Simulation summary

SiO₂ (silica) [P3₁21], alpha-quartz form, pure shear stress on (0001) along [-12-10], cell otherwise relaxed / RPBE (remark: not checked against measurements; the structure may change to another form before the highest stress; the functionals may not fail in the same way; the indices depend on the axes' setting, which may be turned 180° about c from the usual one; in r2SCAN an instability sets in before the peak) / engineering shear strain at peak shear stress: 26.7 %